First-principles data

Crystal	System	Method	Remark	Result
amorphous Si₃N₄, surface groups: 4.3 NH₂/nm² + 4.3 NH/nm²	reaction N-H* + HfI4 → N-HfI3* + HI at a full inhibitor layer of acetic acid (bound by AcOH + NH2* → C2H3O2* + NH3; 4.3 per nm²), less one molecule per cell,, A = 1.16 nm², P = 10 Pa	transition-state theory on optB88-vdW//r²SCAN+rVV10	not checked against measurements; its edge-sharing tetrahedra may be unusually reactive; one patch of a glass that a learned potential made; the slab has a lower form; with estimated vibrations	activation energy of the reaction from the adsorbed state, from the local Arrhenius slope at 250 °C 1.61 eV; common logarithm of the forward reaction rate coefficient (per second, from the adsorbed state) at 250 °C -2.3; log10 of the reaction probability per surface collision at 250 °C -3.7
amorphous Al2O3 with 7.2 OH per nm²	reaction OH* + triazole → C2H2N3* + H2O (triazole = 1,2,4-triazole), 1.11 nm² cell, gas at 10 Pa	transition-state theory on optB88-vdW//r²SCAN+rVV10	r2SCAN+rVV10 missed its lab check on sticking probabilities; a lower path may exist; includes a surface proton's move; one patch of a glass that a learned potential made; other bonds change too; the slab has a lower form	activation energy of the reaction from the adsorbed state, from the local Arrhenius slope at 250 °C 1.21 eV; common logarithm of the forward reaction rate coefficient (per second, from the adsorbed state) at 250 °C 0.4
methylated amorphous SiO₂ with 2.8 × 10¹⁴ Si-CH₃/cm² and 1.4 × 10¹⁴ OH/cm² (SiOCH model)	reaction OH* + FC6H4NH2 → C6H5FN* + H2O, A = 1.45 nm², P = 10 Pa	transition-state theory on ωB97M-V//r²SCAN+rVV10	r2SCAN+rVV10 missed its lab check on sticking probabilities; one patch of a glass that a learned potential made; the slab may have a lower form; with estimated vibrations	activation energy of the reaction from the adsorbed state, from the local Arrhenius slope at 250 °C 1.78 eV; common logarithm of the forward reaction rate coefficient (per second, from the adsorbed state) at 250 °C -5.2; log10(k_rev/s⁻¹) at 250 °C 1.8; log10 of the reaction probability per surface collision at 250 °C -14.4
bare Ru(0001)	reaction Ru(chd)(CO)3 → Ru(chd)(CO)2* + CO* (Ru(chd)(CO)3 = tricarbonyl(1,3-cyclohexadiene)ruthenium) at a full inhibitor layer of 3-hexyne (bound by hexyne → C6H9* + ½ H2; 3.2 per nm²), less one molecule per cell,, 1.57 nm² cell, gas at 10 Pa	transition-state theory on rev-vdW-DF2//r²SCAN+rVV10	not checked against measurements; from a constrained structure, not a true saddle; other bonds change too; the inhibitors move aside, over an unknown barrier; the rate leaves out the wait in a deeper state, so may be far too fast; the top may be a constrained point on the way into the layer; with estimated vibrations	activation energy of the reaction from the adsorbed state, from the local Arrhenius slope at 250 °C 0.63 eV; common logarithm of the forward reaction rate coefficient (per second, from the adsorbed state) at 250 °C 4.6; log10(k_rev/s⁻¹) at 250 °C -9.5; log10 of the reaction probability per surface collision at 250 °C -9.8